Computed values

## Y4Sb3Te5 [Pmm2]
r2SCAN+rVV10 results
computed VBM–CBM gap: 0.0 eV

## TiWB<sub>2</sub> [Amm2]
Meep, on r2SCAN results
contrast of the reticle's dense line/space pattern: 94.9 %
mask's best-focus shift between two pitches: 6.0 nm

## SbO<sub>2</sub> [P4<sub>2</sub>/mnm]
r²SCAN results
theoretical density: 6.27 g/cm3
decomposition energy ΔE<sub>d</sub> (compound minus competing phases): 284 meV per atom
atomization energy per atom: 3.92 eV/atom
DOS(E<sub>F</sub>): 0.30 per eV per atom
observed: SbO2 (orthorhombic, Pna21): density 6.64 g/cm³ (298 K); SbO2 (phase not stated): cohesive energy 4.1853 eV per atom (0 K)

## TiMoC<sub>2</sub> [R-3m], (10-14) face
r²SCAN results
work function φ: 3.9 eV

## La<sub>3</sub>Ti<sub>2</sub>Ge<sub>2</sub>Si<sub>2</sub>N<sub>11</sub> [P4<sub>2</sub>bc]
HSE06, on the structure from r2SCAN results
ion-clamped dielectric constant from the HSE06 hybrid functional: 5.57

## LiSc2HfO2N2 [Pmmm]
r²SCAN results
reflectivity difference ΔR between polarisations at λ = 633 nm: 47 points
⟨ε<sub>2</sub>^inter⟩ (λ = 800–2500 nm): 1.1
average C<sub>abs</sub>/V of a small sphere in water (λ = 700–1350 nm): 34.8 μm² per μm³
average C<sub>abs</sub>/V of a small sphere in water (λ = 400–700 nm): 14.6 μm² per μm³

## TiV<sub>2</sub>Cu [P4/nmm], (100) face
r²SCAN results
specific surface energy: 2.2 J/m2

## 2H-barium nickel trioxide
r²SCAN results
theoretical density: 6.13 g/cm3
decomposition energy ΔE<sub>d</sub> (compound minus competing phases): -106 meV per atom
atomization energy per atom: 5.00 eV/atom

## Fe8NiRh3 [P4/mmm], (110) surface
r²SCAN results
specific surface energy: 2.5 J/m2

## AlVWO6 [P42nm]
r2SCAN+U results
remark: the magnetic order is undecided
max. atomic moment: 1.51 Bohr magnetons
saturation magnetization: 0.26 T
energy by which FM order is favored over the best competing order: 0.0 meV per magnetic atom

## Cs<sub>8</sub>Rb<sub>9</sub>O<sub>4</sub> [P-3], (10-13) face
r2SCAN+rVV10 results
remark: perhaps lowered by a distortion
specific surface energy: 0.1 J/m2

## BeAl2HfN4 [Pc]
r²SCAN results
electronic part of the relative permittivity at the r²SCAN level: 5.07

## AlNbO<sub>3</sub> [P-6m2], (0001) face
r²SCAN results
specific surface energy: 1.9 J/m2

## Pt2TiO6 [P321]
r2SCAN+U results
shear modulus G: 101 GPa
tensile modulus: 266 GPa

## Li<sub>12</sub>MgZn<sub>12</sub>Ga<sub>4</sub>Ge<sub>16</sub> [I-43m]
r²SCAN results
formation energy: -0.1 eV/atom

## rock-salt ThN [Fm-3m]
r²SCAN results
theoretical density: 11.83 g/cm3
atomization energy per atom: 7.09 eV/atom
DOS(E<sub>F</sub>): 0.51 per eV per atom
observed: density 11.9 g/cm³, cohesive energy 1426 kJ/mol (heats of formation)